DFT results

Task: estimate the r²SCAN on HSE06 geometries result for a cadmium substitutional on tin in rutile tin dioxide [#136] (charge -1, spin 1/2, about C2h symmetry, nucleus: Sn with 6 O at 2.01 to 2.08 Å, 3.63 Å from the atom with the most spin, mean of 4 alike) (remark: the isotropic part lacks core polarization).
Answer: ¹¹⁹Sn isotropic hyperfine parameter 58.9 MHz and ¹¹⁹Sn dipolar hyperfine coupling T (A∥ = a_iso + 2T) -1.48 MHz